Calculations on the (100) facet of Fe-Pt-Ni compound FePtNi (Imm2, No. 44) (5.4 Å film) with PBE yield a surface formation energy of 2.07 J/m2.
Calculations on the (110) facet of orthorhombic tridymite (SiO2) (C2221, No. 20) (4.4 Å film) with BKS (force field) yield a surface formation energy of 1.39 J/m2. When SiO2 (phase not stated) is measured, the mean surface energy is 0.287 J/m².
With SevenNet-0 (machine-learned potential), we obtain for the (100) facet of LaSbTe (P4/nmm, No. 129) (10.9 Å film) a surface formation energy of 0.62 J/m2.
With PBEsol, we obtain for the (11-20) surface of α-NaAlO2 (R-3m) (4.3 Å film) a surface formation energy of 1.70 J/m2.
Calculations on the (100) facet of ordered Zr0.5Ti0.5Si (Pmn21, No. 31) (7.5 Å film) with r2SCAN (remark: doubtful: it includes the strain energy of another functional's geometry) yield a surface formation energy of 1.90 J/m2.
Calculations on the (100) facet of ordered NaCl0.6Br0.4 (C2/m, No. 12) (9.1 Å film) with BLYP (remark: doubtful: it includes the strain energy of another functional's geometry) yield a surface formation energy of 0.15 J/m2.
Calculations on the (100) surface of Ti4O5 (I4/m) (9.9 Å film) with PBE yield a surface formation energy of 1.20 J/m2.
With PBE+D3, we obtain for the (0001) surface of 4H-Cu (P63/mmc) (14.7 Å film) (remark: doubtful: it includes the strain energy of another functional's geometry) a surface formation energy of 2.14 J/m2. When Cu (Fm-3m) is measured, the mean surface energy is 1.67 J/m² (near melting point).
With r2SCAN+D4, we obtain for the (11-20) surface of KNdTe2 (R-3m) (4.6 Å film) (remark: doubtful: it includes the strain energy of another functional's geometry) a surface formation energy of 0.46 J/m2.
Calculations on the (11-20) facet of Si2CGe (P3m1, No. 156) (6.8 Å film) with r2SCAN (remark: doubtful: it includes the strain energy of another functional's geometry) yield a surface formation energy of 0.41 J/m2.
With SevenNet-l3i5 (machine-learned potential), we obtain for the (001) facet of CrNb2CN2 (Immm, No. 71) (4.6 Å film) a surface formation energy of 1.90 J/m2.
Calculations on the (001) surface of BiS2 (C2/m) (13.2 Å film) with WC (remark: doubtful: it includes the strain energy of another functional's geometry) yield a surface formation energy of 0.29 J/m2.
With PBEsol, we obtain for the (001) facet of TiSiGe (P2/c, No. 13) (6.0 Å film) a surface formation energy of 1.91 J/m2.
Calculations on the (110) surface of Rb2ClBr (P4/mmm) (8.7 Å film) with PET-MAD-S 1.6 (machine-learned potential) yield a surface formation energy of 0.20 J/m2.
Calculations on the (10-10) facet of hexagonal Laves phase ZrAl2 (4.6 Å film) with PBE yield a surface formation energy of 1.64 J/m2.
Calculations on the (11-20) facet of TiSiC2 (P3m1, No. 156) (8.1 Å film) with PBEsol yield a surface formation energy of 2.08 J/m2.
With rev-vdW-DF2, we obtain for the (100) facet of Ru-Cu-Al compound RuCuAl4 (I422, No. 97) (8.9 Å film) (remark: doubtful: it includes the strain energy of another functional's geometry) a surface formation energy of 1.76 J/m2.
With PBEsol, we obtain for the (11-20) surface of GaAlN2 (P3m1) (9.4 Å film) a surface formation energy of 2.13 J/m2.
With PBE, we obtain for the (100) facet of tungsten vanadium oxide WVO4 (Cmmm, No. 65) (10.0 Å film) a surface formation energy of 1.05 J/m2.
With LDA, we obtain for the (100) facet of ordered ZnS0.8Te0.2 (I-4m2, No. 119) (7.7 Å film) a surface formation energy of 0.54 J/m2.
Calculations on the (110) surface of NiCuSi (F-43m) (7.6 Å film) with revPBE yield a surface formation energy of 1.33 J/m2.
Calculations on the (110) facet of ordered Ta0.5Nb0.5N (Cmc21, No. 36) (12.3 Å film) with r2SCAN yield a surface formation energy of 3.11 J/m2.
Calculations on the (10-10) surface of Ba3Al3SiGe2 (R32) (6.6 Å film) with PET-OMat-S (machine-learned potential) yield a surface formation energy of 0.67 J/m2.
Calculations on the (110) surface of Mn2PdNi (P4/mmm) (6.1 Å film) with PET-OMat-S (machine-learned potential) yield a surface formation energy of 1.59 J/m2.
Calculations on the (10-10) surface of Cs3NbAl2C3 (P-62m) (5.4 Å film) with PET-OMat-S (machine-learned potential) yield a surface formation energy of 0.38 J/m2.
With MACE-MPA-0 (machine-learned potential), we obtain for the (11-20) facet of β-TeO3 (7.6 Å film) a surface formation energy of 0.88 J/m2.
Calculations on the (11-20) facet of Mg-Au-Pb-Sn compound MgAu2PbSn2 (R3m, No. 160) (9.2 Å film) with r2SCAN (remark: doubtful: it includes the strain energy of another functional's geometry) yield a surface formation energy of 0.65 J/m2.
With LDA, we obtain for the (11-20) facet of ordered InP0.4As0.6 (R3m, No. 160) (8.5 Å film) (remark: doubtful: it includes the strain energy of another functional's geometry) a surface formation energy of 0.69 J/m2.
With PBE, we obtain for the (110) facet of zinc-blende AlP (F-43m, No. 216) (7.7 Å film) a surface formation energy of 0.89 J/m2.
Calculations on the (110) surface of VCoSi (F-43m) (11.5 Å film) with PBEsol (remark: doubtful: it includes the strain energy of another functional's geometry) yield a surface formation energy of 3.10 J/m2.
With rSCAN, we obtain for the (0001) surface of A-type Lu2O3 (P-3m1) (17.2 Å film) (remark: doubtful: it includes the strain energy of another functional's geometry) a surface formation energy of 0.91 J/m2.
With PBEsol, we obtain for the (010) facet of ordered Ge0.5Si0.5O2 (Pc, No. 7) (7.1 Å film) a surface formation energy of 1.53 J/m2.